DFT results

According to TASK, CaMgSi (space group F-43m) has a conduction-band effective mass of 0.35 mₑ.
According to DFT-r2SCAN, ordered CuAlS$_{0.5}$Te$_{1.5}$ (space group C2) has a conduction-band effective mass of 0.22 mₑ.
According to DFT-r2SCAN, ordered AgBr$_{0.75}$I$_{0.25}$ (space group I-42m) has a conduction-band effective mass of 0.23 mₑ.
According to DFT-PBEsol, TiSi$_3$C$_4$ (space group P3m1) has a conduction-band effective mass of 1.03 mₑ.
According to WC, ordered KSrAs$_{0.5}$P$_{0.5}$ (space group P-4m2) has a conduction-band effective mass of 0.20 mₑ.
At the DFT-PBEsol level, Ca$_4$MgTe$_5$ (space group R-3m) shows a conduction-band effective mass of 0.37 mₑ.
According to r2SCAN+rVV10, ordered PdSnSe$_{2.5}$S$_{0.5}$ (space group Cm) has a conduction-band effective mass of 0.33 mₑ.
At the DFT-r2SCAN level, Na$_3$TaSSe$_3$ (space group R3m) shows a conduction-band effective mass of 2.16 mₑ.
According to rVV10, SrGe$_2$BrCl$_5$ (space group Cm) (remark: doubtful) has a conduction-band effective mass of 0.72 mₑ.
According to DFT-PBEsol, ordered CdS$_{0.25}$Se$_{0.25}$Te$_{0.5}$ (space group Amm2) has a conduction-band effective mass of 0.05 mₑ.
At the DFT-r2SCAN level, Li$_7$AgO$_4$ (space group P-43m) shows a conduction-band effective mass of 0.57 mₑ.
At the DFT-PBEsol level, Pb$_2$AlTaO$_6$ (space group Pmm2) (remark: doubtful) shows a conduction-band effective mass of 0.43 mₑ.
According to SOGGA, V$_2$CdCl$_6$ (space group C2/m) (remark: not the ground state) has a conduction-band effective mass of 0.56 mₑ.
According to r2SCAN+D3(BJ)-ATM+SOC, Fr$_2$Se$_2$S (space group Cmc2$_1$) has a conduction-band effective mass of 0.59 mₑ.
According to r2SCAN+D3(BJ), Rb$_2$P$_5$N (space group Fmmm) (remark: doubtful) has a conduction-band effective mass of 0.85 mₑ.
At the DFT-PBEsol level, K2CaPbBr6 (space group R3) shows a conduction-band effective mass of 0.76 mₑ.